* monoclinic HfZr<sub>2</sub>N<sub>3</sub> (P2<sub>1</sub>/m), uniaxial strain ∥ [100]: +1%: PET-OMat-S (machine-learned potential) atomic volume 12 A^3/atom
* monoclinic Hf<sub>2</sub>N<sub>2</sub>O (P2<sub>1</sub>/m): DFT (r2SCAN) atomic volume 12 A^3/atom